optPBE-vdW predicts that TiAu6Sn [C2/m] has a formation enthalpy of -0.17 eV atom⁻¹.
r²SCAN predicts that Ag7Cu [P4/mmm] (+2% (110) biaxial strain) has a lattice parameter along the a axis of 2.902 Å, a c lattice constant of 15.94 Å, a ρ of 10.14 g/cm³, a nearest-neighbor distance averaged over all atoms of 2.797 Å, a d_min(Cu–first shell) of 2.656 Å and a maximum first-shell Cu–neighbour separation r_max of 2.902 Å.
HSE predicts that Sc9Al3SO2 [P-3m1] has an elastic stiffness c33 of 178.3 GPa, an elastic stiffness c44 of 68.66 GPa, a Poisson's ratio from the Hill-averaged bulk and shear moduli of 0.239, a polycrystalline longitudinal sound velocity of 7.401 km s⁻¹, a transverse sound velocity v_t of the polycrystalline aggregate of 4.332 km s⁻¹ and an elastic Debye temperature θ_D of 544.4 K.
HSE03 gives In2Ga2PAs3 [Cmm2] a calculated band gap E_g of 0.73 eV.